Compound  System  Method  Remark  ΔG‡ at 25 °C (maximum rise in G from the reactants or any prior minimum) [kJ/mol]  Decadic logarithm of the Eyring–Polanyi rate per bond in s⁻¹ at 25 °C with etchant at 1 mol dm⁻³
aqueous Si(OSiH₃)(OH)₂-OSiH₃ + NH₃ reaction (Si–O cleavage, SiO₂ cluster model)  1 M etchant, 3 more waters treated explicitly, associative channel  r²SCAN-D4/SMD//B3LYP-D4  this method missed its lab check  107.9  -6.1